According to optB88-vdW, a neutral As_i center in rhombohedral Sb3As (space group R-3m, No. 166) (under +1.5% of biaxial strain in the (0001) plane, 32-atom cell) has a theoretical E_gap (HOMO-LUMO) of 0.000 eV.

According to DFT (PBEsol), Ni substituting for Cu in CuZn2InSe4 (space group I-42m) (1 in 4) has a theoretical E_gap (HOMO-LUMO) of 0.000 eV.

At the DFT-LDA level, a neutral Ga interstitial in GaAl6PAs6 (space group Imm2) (28-atom cell) shows a theoretical E_gap (HOMO-LUMO) of 0.000 eV.

According to SCAN, a Fe_Co center (next to 6 Co, 1 Ge and 6 Si) in rhombohedral Co4GeSi3 (space group R3, No. 146) (1 in 16) has a theoretical E_gap (HOMO-LUMO) of 0.000 eV.

At the rev-vdW-DF2 level, a neutral S_W center (site 1 of 4) in trigonal W4SSe7 (space group P3m1, No. 156) (36-atom cell) shows a theoretical E_gap (HOMO-LUMO) of 0.000 eV.

At the DFT-LDA level, P substituting for Si (next to 3 Si and 1 Sn) in SnSi3 (space group R3m) (under +3% of biaxial strain in the (0001) plane ({111} on the underlying cubic axes), 1 in 21) shows a theoretical E_gap (HOMO-LUMO) of 0.000 eV.

At the DFT (PBEsol) level, a neutral V_Si center in diamond cubic silicon (space group Fd-3m, No. 227) (32-atom cell) (remark: doubtful: the moment doesn't fit the electron count, so bands are partly filled on this k-mesh) shows a theoretical E_gap (HOMO-LUMO) of 0.000 eV.

At the DFT (PBEsol) level, a neutral As_B center (site 9 of 9) in monoclinic B12P6As3BiSb2 (space group Pm, No. 6) (24-atom cell) shows a theoretical E_gap (HOMO-LUMO) of 0.000 eV.

At the DFT (PBE) level, an In_Ga center in rhombohedral GaFeO3 (space group R32, No. 155) (1 in 8) (remark: not the ground state; doubtful) shows a theoretical E_gap (HOMO-LUMO) of 0.051 eV.

At the r2SCAN meta-GGA level, a neutral B_i center in half-Heusler lanthanum platinum bismuthide (24-atom cell) shows a theoretical E_gap (HOMO-LUMO) of 0.000 eV.

According to DFT (PBEsol), Si substituting for N (next to 6 Sc) in GaSc3N4 (space group P4/mmm) (6.25% Si) has a theoretical E_gap (HOMO-LUMO) of 0.000 eV.

According to HSE06 hybrid DFT, a Nb_Zr center (site 2 of 2) in orthorhombic Zr3SiO8 (space group Cmmm, No. 65) (1 in 6) has a theoretical E_gap (HOMO-LUMO) of 2.051 eV, a M_tot per cell of 1 μB and a highest spin moment of any atom of 0.751 μB.

According to r2SCAN meta-GGA, monoclinic Cd3Hg3Se2STe3 (space group Cm, No. 8) has a theoretical E_gap (HOMO-LUMO) of 0.000 eV.

At the DFT (PBE) level, an As_Te center in trigonal Cd2SeTe (space group P3m1, No. 156) (1 in 9) shows a theoretical E_gap (HOMO-LUMO) of 0.000 eV.

At the PBE+D4 level, a Si_As center (next to 1 Ga and 3 In) in trigonal InGaAlAs3 (space group P3m1, No. 156) (1 in 12) shows a theoretical E_gap (HOMO-LUMO) of 0.000 eV.

According to DFT (PBEsol), a neutral Cu-on-P antisite in MgCuP (space group Pnma) (24-atom cell) has a theoretical E_gap (HOMO-LUMO) of 0.000 eV.